First-principles data

* cubic Y2O3 [Ia-3], interstitial Ag, in the lowest form on its migration path: DFT-HSE06 (remark: a rival form or path lies close; not checked against measurements) lowest principal value of the elastic dipole (positive if it expands the crystal) (charge +1, Fermi level at the valence band top) 8.2 eV, middle principal value of the elastic dipole (positive if it expands the crystal) (charge +1, Fermi level at the valence band top) 12.7 eV, highest principal value of the elastic dipole (positive if it expands the crystal) (charge +1, Fermi level at the valence band top) 12.7 eV
* β-gallium(III) oxide, fluorine-for-oxygen substitution complexed with a beryllium-for-gallium substitution (F<sub>O</sub>–Be<sub>Ga</sub>), energetically preferred configuration in each charge state: DFT-r2SCAN (remark: not checked against measurements) lowest principal value of the elastic dipole (positive if it expands the crystal) (charge 0) -10.1 eV, middle principal value of the elastic dipole (positive if it expands the crystal) (charge 0) -7.9 eV, highest principal value of the elastic dipole (positive if it expands the crystal) (charge 0) -1.7 eV